First-principles data

| formula | space group | system | theory | result |
|---|---|---|---|---|
| hexagonal Ti3Al3C5 | P63/mmc | - | DFT-r2SCAN | formation energy -0.6 eV per atom |
| orthorhombic HgCd2SeS2 | Cmc21 | - | a fit to the RPA's screening (on r²SCAN's bands) | range-separation parameter of the model dielectric function 1.20 Å⁻¹ |
| monoclinic Cu2Pd3Se4 | P21/c | - | r²SCAN+rVV10 | atomic volume 17 Å³/atom |
| Pb27AuTi2O33 | P1 | - | DFT-HSE06 | computed bandgap 1.7 eV |
| rhombohedral LiTaTeO6 | R3 | - | DFT-PBEsol | magnetic moment per atom 0.0 μ_B/atom |
| HfSnO4 | Cmmm | - | DFT-HSE06 | computed bandgap 4.1 eV |
| tetragonal MnRu4Ga3 | I4/mmm | - | OFR2 | formation energy -0.3 eV per atom |
| cubic Sc4Ni3Ru | Im-3m | - | DFT-r2SCAN | formation energy -0.5 eV per atom |
| orthorhombic Y4C5 | Pbam | - | r²SCAN+rVV10 | D_calc 4.81 g/cc; energy relative to the most stable decomposition products 3 meV/atom; cohesive energy of the solid 6.70 eV per atom; density of states at the Fermi energy 0.35 per eV per atom |
| orthorhombic BaSeO4 (barium selenate) | Pnma | atoms: as cut | G0W0 from r²SCAN | computed electronic energy gap Eg in the G0W0 approximation 7.50 eV |
| monoclinic InAl15As16S48 | Cm | - | optB86b-vdW | D_calc 3.13 g/cc; energy relative to the most stable decomposition products 45 meV/atom |
| monoclinic Bi7Si8BO28 | C2 | - | r²SCANh | computed Eg^dir 3.72 eV; computed Eg (with SOC) 3.23 eV; D_calc 6.09 g/cc; energy relative to the most stable decomposition products 128 meV/atom |